DFT results

MgNi4P2 in R-3m, (11-20) surface, 9.4 Å film; r2SCAN; average nearest-neighbor distance: 2.281 Å; film thickness t from the outermost nuclear positions: 7.845 Å; shortest interatomic distance: 2.185 Å
rock salt YSe in Fm-3m, neutral Y interstitial (Y_i), 32 atoms/cell; r2SCAN; average DOS within approximately ±0.4 eV of the Fermi level: 0.477 states/eV per atom
orthorhombic Ti3IrO in Cmcm; HSE06; average DOS within approximately ±0.4 eV of the Fermi level: 0.454 states/eV per atom
orthorhombic BiPO4(100) slab in Cmcm, 10.5 Å thick film; HSEsol (remark: doubtful: it includes the strain energy of another functional's geometry); surface energy: 0.53 J/m^2
rhombohedral Li2TlAsI6(10-10) slab in R-3, 8.3 Å thick film; HSE06; computed electronic band gap: 2.19 eV
Ba2Cu4Zn5 in C2/m, (001) surface, 6.2 Å film; HSE06 (remark: doubtful); average DOS within approximately ±0.2 eV of the Fermi level: 0.505 states/eV per atom
Hf3Fe2In in P4/mmm, neutral Hf-on-Fe antisite, 24-atom cell; AM05; average DOS within approximately ±0.4 eV of the Fermi level: 0.792 states/eV per atom
monoclinic CuAlSeTe(010) slab in Cc, 12.2 Å thick film; HISS; IP: 6.17 eV
tetragonal CrNi5(101) slab in P4/mmm, 9.5 Å thick film; PBEsol (remark: doubtful: the cells may be in different spin or electronic states, so their differences needn't come from the stated change); net spin moment: 0.39 μ_B/atom
monoclinic La2PdAl2 in C2/m, Ga-for-Al substitution (Ga_Al) (4-fold site), 1 in every 12 substituted; PBEsol; average DOS within approximately ±0.4 eV of the Fermi level: 0.766 states/eV per atom
orthorhombic Ca2BiAsO6 in Cmc2_1; PBEsol; E_form: -2.20 eV atom⁻¹
tetragonal CaLa2Zn3 in P4/mmm, Ag-for-Zn substitution (Ag_Zn) (next to 4 Ca and 4 La), 1 in every 12 substituted; PBEsol; average DOS within approximately ±0.4 eV of the Fermi level: 0.810 states/eV per atom
tetragonal Ti3Pt5(110) slab in P4/mmm, 7.0 Å thick film; r2SCAN; surface energy: 1.57 J/m^2
rhombohedral ZnMoF6(11-20) slab in R-3, 5.2 Å thick film; PBEsol; computed electronic band gap: 1.01 eV
triclinic Cu3AgPb2Te6 in P1; PBEsol; V/N: 30.0 Å^3/atom
trigonal YSc2Al3N6 in P-3m1; PBEsol; computed HOMO-LUMO gap: 0.000 eV
monoclinic NiAgCu2Al6(010) slab in Cm, 4.1 Å thick film; optPBE-vdW; WF: 4.64 eV
cubic Rb2PdH6 in Fm-3m, Cs-for-Rb substitution (Cs_Rb), 1 in every 8 substituted; PBEsol+DMFT; highest long-lived on-site d-electron moment in the paramagnetic (PM) phase: 0.000 Bohr magnetons; largest instantaneous d-shell magnetic moment: 0.836 Bohr magnetons
marcasite-type RuP2 in Pnnm; HSE12; computed electronic band gap: 1.28 eV; vs experiment: optical gap 1.0 eV (ceramic, 298 K, approximate, sintered, diffuse reflectance)
tetragonal MgLaCuGa2(100) slab in I-4m2, 8.5 Å thick film; WC; WF: 2.81 eV
Mg3Zn5S5Se3 in Pm, P substituting for Se (site 3 of 3), 1 in 6; r2SCAN; cell length a: 6.829 Å; b-axis length: 3.926 Å; cell length c: 12.99 Å; mean distance between the dopant and its 4 nearest neighbours: 2.371 Å; volume change per atom: -0.714 %
BSF in Amm2, Cl substituting for S, 1 in 8; HSE06+D3(BJ) (remark: doubtful: a missing or small moment may come from starting with too little spin, or none); computed max. energy gap near E_F: 3.448 eV; total spin magnetic moment of the cell: 0.000 Bohr magnetons; maximum site-projected spin moment: 0.001 Bohr magnetons
trigonal SrMg2P2O8(10-11) slab in P-3, 3.9 Å thick film; HSE12s; computed electronic band gap: 5.91 eV
orthorhombic Rb2AgBr3 in Pnma; r2SCAN+rVV10; computed max. energy gap near E_F: 3.138 eV; computed HOMO-LUMO gap: 3.138 eV
CsCrSe2 in R-3m, (11-20) surface, 7.7 Å film; HISS (remark: doubtful: it includes the strain energy of another functional's geometry); surface energy: 0.38 J/m^2
orthorhombic LaZn3Si in Fmm2; r2SCAN; bulk modulus K: 85 GPa
ScHfPt6 in P4/mmm; PBEsol; average DOS within approximately ±0.4 eV of the Fermi level: 0.440 states/eV per atom
rhombohedral LiBa5Nb4O15 in R-3m; HSE06; average DOS within approximately ±0.4 eV of the Fermi level: 0.139 states/eV per atom
monoclinic Sr2ZnTeO6 in C2/m, Cl-for-O substitution (Cl_O) (5-fold site), 1 in every 24 substituted; HSE06 (remark: doubtful: it includes the strain energy of another functional's geometry); ΔE_sub: 3.65 eV
Nb2Ti3C5 in C2/m, neutral H interstitial, 30-atom cell; r2SCAN; average DOS within approximately ±0.4 eV of the Fermi level: 0.280 states/eV per atom
TiPt4, (001)-oriented film, ≈14-Å-thick layer with the outermost Pt substituted by Ni, indices in the ordered crystal's lattice basis; PBEsol; average DOS within approximately ±0.2 eV of the Fermi level: 0.932 states/eV per atom
SnSeS, free-standing 2D crystal; HSE06@PBE; IP: 6.66 eV